First-principles data

Hf$_{2}$InLiRh$_{4}$ in R$\bar{3}$m, $\mathrm{V_{Rh}}$ (q = 0) defect (next to 4 Hf, 1 In, 3 Li and 6 Rh), 32-atom simulation cell, with respect to the elemental phases | PET-OMAD-S (machine-learned potential) | E$_{f}$: 2.24 eV
MoSi$_{6}$W$_{2}$ in C222, $\mathrm{Mo_{W}}$ (q = 0) defect, 36-atom simulation cell, with respect to the elemental phases | GGA-PBEsol | E$_{f}$: -0.59 eV
Ca$_{3}$Cu$_{2}$O$_{6}$Zn in P2/m, $\mathrm{V_{O}}$ (q = 0) defect (site 4 of 4), 24-atom simulation cell, with respect to the elemental phases | MACE-MPA-0 (machine-learned potential) | E$_{f}$: 2.65 eV
IrPSr in P2$_{1}$3, $\mathrm{V_{P}}$ (q = 0) defect, 24-atom simulation cell, with respect to the elemental phases | vdW-DF (remark: doubtful: it includes the strain energy of another functional's geometry) | E$_{f}$: 3.16 eV
Sn2GeSiO8 in Cmm2, neutral O vacancy (site 2 of 4), 24-atom cell, from the pure elements | PBE+D3(BJ) (remark: doubtful: it includes the strain energy of another functional's geometry) | E$_{f}$: 3.79 eV
rock salt scandium arsenide, $\mathrm{F_{i}}$ (q = 0) defect, 32-site supercell, μ_As at the As-rich limit | DFT-LDA (remark: doubtful: it includes the strain energy of another functional's geometry) | E$_{f}$: -2.05 eV
Ga3PAs2 in P3m1, neutral Ga vacancy (site 6 of 6), 36-atom cell, from the pure elements | MS2 (remark: doubtful: it includes the strain energy of another functional's geometry) | E$_{f}$: 3.80 eV
GaIn$_{3}$N$_{4}$ in P3m1, $\mathrm{V_{N}}$ (q = 0) defect (site 2 of 4), 32-atom simulation cell, with respect to the elemental phases | MACE-MPA-0 (machine-learned potential) | E$_{f}$: 1.12 eV
AlGaP$_{2}$ in P1, $\mathrm{V_{P}}$ (q = 0) defect (site 2 of 4), 32-atom simulation cell, with respect to the elemental phases | PET-OMat-S (machine-learned potential) | E$_{f}$: 3.46 eV
C49 TiSi2 in Cmcm, neutral Si-on-Ti antisite, 30-atom cell, Si-rich | GGA-PBEsol | E$_{f}$: 2.38 eV
WMo3Se8 in Pmm2, neutral Se-on-Mo antisite (site 1 of 3), 24-atom cell, from the pure elements | rev-vdW-DF2 | E$_{f}$: 5.04 eV
Sb$_{2}$Se$_{2}$Te in R3m, $\mathrm{Sb_{Se}}$ (q = 0) defect (6-fold site), biaxially strained by +3% in the (0001) plane, supercell of 35 atoms, pure-element chemical potentials | PBE+D3(BJ) | E$_{f}$: 1.24 eV
MgTe$_{3}$Zn$_{2}$ in Imm2, $\mathrm{V_{Mg}}$ (q = 0) defect, 30-atom simulation cell, with respect to the elemental phases | GGA-PBEsol (remark: doubtful) | E$_{f}$: 3.24 eV
CHfN$_{2}$Ti$_{2}$ in Imm2, $\mathrm{V_{Hf}}$ (q = 0) defect, 30-atom simulation cell, with respect to the elemental phases | GGA-PBEsol | E$_{f}$: 5.13 eV
CuGaS$_{2}$ (copper gallium sulfide) in R$\bar{3}$m, $\mathrm{V_{Cu}}$ (q = 0) defect, 28-atom simulation cell, with respect to the elemental phases | r2SCAN meta-GGA | E$_{f}$: -0.06 eV
In2AlN3 in Imm2, neutral N vacancy (next to 1 Al), 30-atom cell, from the pure elements | DFT-LDA (remark: doubtful: it includes the strain energy of another functional's geometry) | E$_{f}$: 3.07 eV